Calculated properties

1. O at the Σ3 symmetric tilt GB (coherent twin, plane (112), axis [1-10]) in bcc Mo, interstitial dopant, areal concentration 2.74×10¹⁸ m⁻²: r2SCAN smallest distance between an oxygen atom and any molybdenum atom 2.03 angstrom, Bader charge qB of the O impurity -1.29 e, expansion normal to the boundary relative to the clean boundary 0.14 angstrom